{"formula": "Cu8Pb", "sg": "I4/mmm, No. 139", "case": "at the lattice parameters of Cu8Ge", "xc": "r²SCAN", "density of states within about 0.2 eV of the Fermi level [states/eV per atom]": 0.267}
{"formula": "Ca2Au2AsSb", "sg": "P3m1, No. 156", "xc": "GGA-PBEsol", "energy of formation [eV per atom]": -0.83}